ScTi3O (space group Pm-3m) was studied in r2SCAN, where its net spin moment equals 0.00 Bohr magnetons per atom. Within RPBE, AlCu₁₁Y (space group C2/m) (slab: large) (remark: −1.79 eV and −2.02 eV on other faces) is found to have an E_ads(F) from RPBE of -1.742 eV. rhombohedral lanthanum gallate (space group R3̄c) was studied in r2SCAN, where its formation energy from the elements equals -2.96 eV atom⁻¹. In₁₆CAs₁₅ (space group I4̄3m) was studied in r²SCAN+rVV10, where its elastic shear modulus equals 26 GPa and its Young's modulus E equals 67 GPa. Within r2SCAN, a (100) slab of ZnRuNb₆ (space group P4/mmm) is found to have a specific surface energy of 2.17 J m⁻². Within r²SCANh, Ga₈Zn₁₅CdAg₈S₃₂ (space group I4̄) is found to have a calculated energy band gap of 2.65 eV. The (10-10) surface of RbMo3Se3 (space group P63/m) was studied in r2SCAN, where its specific surface energy equals 0.18 J m⁻². Cr₃Mo₃C (space group Fd3̄m) was studied in PBEsol, where its formation energy from the elements equals -0.04 eV atom⁻¹. A (100) slab of Sc₄SbTe₃ (space group I4/mmm) was studied in r²SCAN+rVV10, where its WF equals 3.27 eV. Sn₁₆O₃₁S (space group Cm) (NSP calculation) was studied in r²SCANh, where its formation energy from the elements equals -1.77 eV atom⁻¹. Within PBEsol, Ti₇Te (space group Fm3̄m) is found to have an elastic shear modulus of 40 GPa and a Young's modulus E of 109 GPa. α-zinc orthovanadate was studied in the study of doping limits (r²SCAN, against HSE06's band edges), where its n-type doping limit below the CBM equals 0.73 eV and its p-type doping limit relative to the valence band maximum equals 1.44 eV. A fluorine interstitial in HfY₂N₃ (space group Immm) was studied in r2SCAN, where its F binding energy (one added atom) equals 2.21 eV, its excess volume of the cell with one added F atom over the pristine cell equals 13.0 Å³ and its difference in total cell magnetic moment (with minus without one interstitial F atom) equals 0.00 Bohr magnetons. Within rev-vdW-DF2, IrNdCl (space group R3̄m) is found to have an elongation of the equilibrium crystal shape of 1, an equilibrium crystal shape (ECS) flatness of 9.27, a dominant facet family's share of the equilibrium crystal shape (ECS) area of 83 %, a Wulff-averaged surface energy of 0.29 J m⁻² and an ECS sphericity of 0.46. Within r2SCAN, a (102) slab of AlZn₂AgSe₄ (space group I4̄2m) is found to have a specific surface energy of 0.42 J m⁻². Within r2SCAN, MoW₁₈Zn₁₇N₃₆ (space group P3̄m1) is found to have an atomic volume of 9.9 Å^3/atom. Within r2SCAN, PdFe₃ (space group Fm3̄m) is found to have a formation energy from the elements of 0.02 eV atom⁻¹. A (110) slab of AgKP₂O₆ (space group P2₁/c) was studied in r2SCAN, where its specific surface energy equals 0.32 J m⁻². Within r²SCAN+U, a (121) slab of MoYO₃ (space group Pnma) is found to have an ionization energy of 4.38 eV. A (001) slab of MnNi₁₈O₂₀ (space group I4/mmm) was studied in r²SCAN+U, where its specific surface energy equals 1.10 J m⁻². Al₆YPr (space group P6̄m2) was studied in r2SCAN, where its formation energy from the elements equals -0.47 eV atom⁻¹. Within the study of a defect (r²SCAN+rVV10, along one configuration coordinate), a phosphorus-on-selenium substitution in CdMgSe₂ (space group P4̄m2) is found to have a defect emission linewidth (FWHM) at T = 300 K of 0.34 eV and a Huang-Rhys factor of the defect of 10.8. Within r2SCAN, Tb2PdAl4Ge2 (space group I4/mmm) is found to have a volumetric mass density of 6.50 g/cc, a ΔE vs. competing phases of 1 meV per atom and a density of states at the Fermi level of 0.31 per eV per atom. Within HSEsol, GaIn₇Cu₈Se₈S₈ (space group C2) is found to have a net spin moment of 0.00 Bohr magnetons per atom.